Simulation summary

the sublimation 1/2 Ga2(C4H7O3)2(Me)4(s) → GaC6H13O3(g) (C4H7O3 has SMILES COC(=O)C(C)[O-]), molecular crystal, space group P21, 2 formula units per primitive cell
functional: rev-vdW-DF2
remark: this method missed its lab check on differences between like compounds; probably too high, as the crystal has no thermal expansion or disorder
sublimation entropy ΔS_sub at 298 K and 1 bar: 222 J/(mol K)